1. KRu4O8 in I4/m: r²SCAN net spin moment 0.00 μB/atom
2. C3H4AgN3 in Pna21: r2SCAN+SOC spin splitting of the valence band 0.00 meV, spin splitting of the conduction band 0.00 meV
3. RaZnO2 in P3121: r²SCAN Bader partial charge averaged over Ra sites 1.58 e, Bader partial charge averaged over Zn sites 1.21 e, Bader partial charge averaged over O sites -1.39 e
4. Ta2FeNi in Amm2: r²SCAN Ta-5d N(EF) per eV per Ta atom 0.31, Fe-3d N(EF) per eV per Fe atom 0.24, Ni-3d N(EF) per eV per Ni atom 0.25
5. Ga4ZnIr in I4/mcm: r²SCAN n(Ga 4p) per atom summed over filled states 2.1, DOS-weighted average of E − EF over occupied Ga 4p states -3.89 eV
6. GaCu3Ac4O12 in Im-3m: HSE calculated band gap Eg 1.02 eV
7. RaLiSb in P63/mmc: r2SCAN+rVV10 electron effective mass m* 0.33 m_0
8. Co2Ge in Pnma: r²SCAN Co-3d N(EF) per eV per Co atom 0.74, Ge-4s N(EF) per eV per Ge atom 0.023, Ge-4p N(EF) per eV per Ge atom 0.14
9. TmCoSn in Pnma: r²SCAN (remark: 4f levels left out) calculated Eg (with SOC) 0.00 eV
10. ZnCaSrN2 in I4mm: r²SCAN G-modulus 41.2 GPa, Young's modulus 105 GPa, negative ratio of transverse to axial strain 0.28, crystallographic density Dx 4.18 g/cm³, hydrostatic bulk modulus 76.9 GPa, universal anisotropy 1.0
11. V2O2IBr in Pmm2: r2SCAN+U+rVV10 energy above the hull (EAH) 43 meV/atom, crystallographic density Dx 4.88 g/cm³, ΔEf with SOC -1.723 eV/atom
12. NbCoNaSe3 in P21/m: r2SCAN shifted to the HSE06 gap calculated absorption threshold measured from the band-gap energy 0.14 eV, photon energy at which the direct absorption coefficient reaches 10 μm⁻¹ 1.40 eV, direct-transition absorption coefficient α(589 nm) 26 per μm, ideal solar cell efficiency η (thickness L = 0.5 μm, direct absorption) 27.6 %
13. Sr2MnB2O6 in R-3m: r2SCAN+U highest spin moment in any atom-centred sphere 4.25 μB
14. C10H12CoN2O6S in C2/c: r2SCAN+rVV10 volume per atom 9.6 Å³ per atom
15. TlScC2O6 in C2/c: r²SCAN electron effective mass mn* (density of states) 2.7 m_0, conduction-band effective DOS at 300 K 1.1e+20 cm^-3, CB1–CB2 separation 0.06 eV, mh 4.0 m_0, m*_DOS,h 8.1 m_0, valence band effective density of states Nv at 300 K 5.8e+20 cm^-3
16. Pr2O2BrCl in P4mm: r²SCAN (remark: 4f levels left out) calculated band gap Eg 5.04 eV
17. ScY3Si2 in Immm: r²SCAN Re(ε) at 633 nm 2.6, imaginary part of the dielectric function at 633 nm 20
18. IrMgF6 in R-3, 193Ir Mössbauer spectrum: r²SCAN Ir Mössbauer isomer shift with respect to iridium metal -1.81 mm/s
19. Sn2CeRbCl8 in C2/m: r2SCAN+U Bader partial charge averaged over Rb sites 0.88 e, Bader partial charge averaged over Ce sites 2.12 e, Bader partial charge averaged over Sn sites 1.35 e, Bader partial charge averaged over Cl sites -0.71 e
20. BiSrNa2H in P4/mmm: r2SCAN+rVV10 me* (∥ ab) 0.44 m_0, effective mass of electrons along the crystallographic c axis 0.38 m_0
21. ZnSr in Cmcm: r²SCAN Bader partial charge averaged over Sr sites 1.23 e, Bader partial charge averaged over Zn sites -1.23 e
22. Sr2CoNpO6 in P21/c: HSE highest Co on-site moment magnitude within atom-centered spheres 2.60 μB, highest Np on-site moment magnitude within atom-centered spheres 1.15 μB
23. Mo4ErRb5O16 in P2/c: r²SCAN n(O 2p) per atom summed over filled states 4.8, DOS-weighted average of E − E_VBM over occupied O 2p states -1.58 eV
24. Mn3VI8 in R-3m: r2SCAN+U+rVV10 shifted to the HSE06 gap photon energy at which the direct absorption coefficient reaches 1 μm⁻¹ 3.86 eV, calculated absorption threshold measured from the band-gap energy 0.71 eV, photon energy at which the direct absorption coefficient reaches 10 μm⁻¹ 4.43 eV, direct-transition absorption coefficient α(589 nm) 0.00 per μm, ideal solar cell efficiency η (thickness L = 0.5 μm, direct absorption) 0.5 %
25. Sr3Pd2Ga4 in C2/m: r²SCAN principal component of the electric field gradient at the palladium site 7.94 ×10²¹ V/m², palladium electric field gradient (EFG) asymmetry parameter 0.48, size of the Pd NMR quadrupolar coupling CQ 127 MHz, highest Pd NQR frequency 36.5 MHz
26. Sc2OBr2 in C2/m: r2SCAN+rVV10 energy above the hull (EAH) 14 meV/atom, cohesion energy 5.22 eV/atom, crystallographic density Dx 4.08 g/cm³
27. Ba12RhAu5 in C2/m: r2SCAN+rVV10 average Bader volume per Ba atom 47.6 Å³, average Bader volume per Rh atom 42.4 Å³, average Bader volume per Au atom 47.9 Å³
28. UCuO4 in P21/c: r2SCAN+U Cu-site μ_spin magnitude (incl. SOC) 0.69 μB
29. InCu5Eu in R-3m: r²SCAN elastic constant C11 145 GPa, elastic constant C12 77.0 GPa, elastic constant C13 63.3 GPa, elastic constant C33 178 GPa, elastic constant C44 37.1 GPa, elastic constant C14 -4.7 GPa
30. Zn5Ag3Ca2 in P-4m2: r²SCAN density of states at the Fermi energy 0.40 per eV per atom
31. Sc2PdPtSb2 in Pm: r²SCAN n(Sb 5s) per atom summed over filled states 1.6, DOS-weighted average of E − E_VBM over occupied Sb 5s states -10.30 eV, n(Sb 5p) per atom summed over filled states 3.8, DOS-weighted average of E − E_VBM over occupied Sb 5p states -3.62 eV
32. V6GaSi in Pm-3: r²SCAN Bader partial charge averaged over V sites 0.44 e, Bader partial charge averaged over Ga sites -1.20 e, Bader partial charge averaged over Si sites -1.47 e